Calculations on one Br atom on free-standing monolayer h-BN with a four-atom hole (one N and its three neighbours) whose 6 rim atoms are replaced by O with r²SCAN+rVV10 (remark: the atom probably desorbs more easily than it passes) yield a zero-point correction to the barrier to pass through the sheet from where it lands of 0.01 eV.
Calculations on one H atom on free-standing pristine hexagonal bilayer SiO2 with r²SCAN+rVV10 yield a zero-point correction to the barrier to pass through the sheet from where it lands of 0.02 eV.